First-principles data

orthorhombic ZnCd2Se2S (No. 36) was studied in r2SCAN and r2SCAN+rVV10, where its index of refraction for a-polarized light equals 2.473, its n (E ∥ b) equals 2.454 and its refractive index for polarisation parallel to the c-axis equals 2.461.
Ba4SbAsO (I4mm) was studied in DFT-r2SCAN, where its ordinary refractive index equals 2.794 and its refractive index for polarisation parallel to the c-axis equals 2.744.
monoclinic SnGe3S4 (No. 6) was studied in DFT-r2SCAN, where its n for E ∥ (θ = 75° from z, φ = 180° from x) equals 3.252, its n for E ∥ (θ = 15° from z, φ = 0° from x) equals 3.396 and its n (E ∥ b) equals 3.429.
Within DFT-r2SCAN, BaAgB3S6 (Cc) is found to have a n for E ∥ (θ = 15° from z, φ = 180° from x) of 1.844, a n (E ∥ b) of 2.255 and a n for E ∥ (θ = 75° from z, φ = 0° from x) of 2.274.
Within r2SCAN and r2SCAN+rVV10, tetragonal ZnHgMg2Se4 (No. 121) is found to have an ordinary refractive index of 2.465 and a refractive index for polarisation parallel to the c-axis of 2.375.
orthorhombic Bi3SbS6 (No. 36) was studied in r2SCAN and r2SCAN+rVV10, where its index of refraction for a-polarized light equals 3.276, its n (E ∥ b) equals 3.420 and its refractive index for polarisation parallel to the c-axis equals 3.620.
orthorhombic ZnSr2As2 (No. 36) was studied in DFT-r2SCAN, where its index of refraction for a-polarized light equals 3.035, its n (E ∥ b) equals 2.967 and its refractive index for polarisation parallel to the c-axis equals 3.025.
orthorhombic Ga2Te2S (No. 44) was studied in DFT-r2SCAN, where its index of refraction for a-polarized light equals 2.888, its n (E ∥ b) equals 2.876 and its refractive index for polarisation parallel to the c-axis equals 2.690.
Within r2SCAN and r2SCAN+rVV10, tetragonal Al2GeTe (No. 122) is found to have an ordinary refractive index of 3.174 and a refractive index for polarisation parallel to the c-axis of 3.151.
Within r2SCAN and r2SCAN+rVV10, rhombohedral InCdPSe (No. 160) is found to have an ordinary refractive index of 2.866 and a refractive index for polarisation parallel to the c-axis of 2.842.
As measured, HIO3 (P212121) has a refractive index of 1.98 (α, at 633 nm) and a refractive index of 1.96 (α, single crystal, at 633 nm, along c). alpha-HIO3 was studied in r2SCAN and r2SCAN+rVV10, where its index of refraction for a-polarized light equals 1.924, its n (E ∥ b) equals 2.096 and its refractive index for polarisation parallel to the c-axis equals 2.038.
triclinic GaInZnTeSe3 (No. 1) was studied in r2SCAN and r2SCAN+rVV10, where its n for E ∥ (θ = 58° from z, φ = 32° from x) equals 2.673, its n for E ∥ (θ = 80° from z, φ = 128° from x) equals 2.692 and its n for E ∥ (θ = 34° from z, φ = −126° from x) equals 2.720.
Within r2SCAN and r2SCAN+rVV10, orthorhombic SrGeSe2 (No. 26) is found to have an index of refraction for a-polarized light of 3.566, a n (E ∥ b) of 2.950 and a refractive index for polarisation parallel to the c-axis of 2.744.
Within DFT-r2SCAN, hexagonal Mo3Zn2O8 (No. 186) is found to have an ordinary refractive index of 2.659 and a refractive index for polarisation parallel to the c-axis of 2.124.
Within r2SCAN and r2SCAN+rVV10, trigonal BiMg2CaP (No. 156) is found to have an ordinary refractive index of 2.968 and a refractive index for polarisation parallel to the c-axis of 3.010.
Within DFT-r2SCAN, orthorhombic GaScSr2O5 (No. 46) is found to have an index of refraction for a-polarized light of 1.891, a n (E ∥ b) of 1.925 and a refractive index for polarisation parallel to the c-axis of 1.915.